First-principles data

Q: What does r2SCAN+rVV10 give for trigonal NaSc2S3 [P-3m1]?
A: The transparency bandwidth above the lowest plasmon energy is 0.00 eV, the energy width of the hyperbolic regime is 0.79 eV, the chroma in the L*a*b* color space is 23, the CIE 1976 lightness (L*) is 39, the red–green coordinate a* is 6 and the CIELAB b* is -23.

Q: What does r2SCAN give for NbMo<sub>2</sub>Ga [#131]?
A: The computed band-gap energy is 0.00 eV.

Q: What does AMSET without the carriers' screening of phonons (r2SCAN's bands fitted to HSE06's, with spin-orbit coupling) give for tetragonal zinc phosphide (temperature: 900, bands: hse06, carriers: holes, doping: 19)?
A: The Seebeck coefficient calculated with AMSET at 900 K and a hole concentration of 10¹⁹ cm⁻³ is 489 μV K⁻¹, the maximum p-type power factor at 900 K from AMSET is 21.2 μW/(cm K²), the peak thermoelectric power factor (PF) for holes along the most favorable axis calculated with AMSET at 900 K is 21.8 μW/(cm K²), the best-to-worst-axis S²σ ratio at 900 K from AMSET, at the hole concentration that maximises the best-axis S²σ is 1.1 and the figure of merit zT at 900 K and optimal hole doping, using an assumed value of κ<sub>l</sub> is 1.14.

Q: What does r2SCAN+rVV10 give for Li<sub>2</sub>Sr<sub>5</sub>Ca<sub>10</sub>Si<sub>4</sub>S<sub>18</sub> [#166]?
A: The ΔE vs. competing phases is 55 meV per atom.

Q: What does r2SCAN+rVV10 give for tin arsenide (SnAs) [#194] (temperature: 300)?
A: The proportion of heat-carrying phonon scattering due to four-phonon interactions in an r2SCAN BTE calculation at 300 K is 14.2 %, the phonon mean free path at which the normalized cumulative κ<sub>L</sub> reaches 0.5 (BTE with r2SCAN, T = 300 K) is 154.6 nm and the Δκ<sub>L</sub>/κ<sub>L</sub> from natural to isotopically pure composition (r2SCAN+vdW, 300 K) is 6.2 %.

Q: What does r2SCAN+U give for CsCoO<sub>2</sub> [#122]?
A: The volume is 17.9 Å^3/atom.

Q: What does r2SCAN give for the (11-24) face of YGeAsO<sub>6</sub> [#163]?
A: The E<sub>surf</sub> is 1.23 J/m².

Q: What does r2SCAN give for the (211) surface of Ni3Ga3Si4 [Im-3m] (no spin)?
A: The E<sub>vac</sub> − E<sub>F</sub> is 4.41 eV.

Task: estimate the r2SCAN result for LiMgGa<sub>2</sub> [#136].
Answer: volume 18.1 Å^3/atom

Q: What does r2SCAN+rVV10 give for Cs<sub>2</sub>CdSnTe<sub>4</sub> [#70]?
A: The magnetization M is 0.00 Bohr magnetons per atom.

Q: What does r2SCAN give for NaAl<sub>4</sub>W<sub>3</sub>Re<sub>4</sub>O<sub>27</sub> [#4] (wavelength: 633, thickness: 10)?
A: The polarization contrast in reflectance at 633 nm is 72 points, the mean absorption cross section per unit volume of a small sphere in water at wavelengths from 400 to 700 nm is 2.7 μm² per μm³, the mean absorption cross section per unit volume of a small sphere in water at wavelengths from 700 to 1350 nm is 43.3 μm² per μm³ and the mean imaginary relative permittivity ε″ due to interband transitions in the 800–2500 nm range is 8.9.

Q: What does r2SCAN+U give for chromium tantalate (CrTaO<sub>4</sub>) [#65]?
A: The calculated density is 7.57 g/cm^3 and the ΔE vs. competing phases is 24 meV per atom.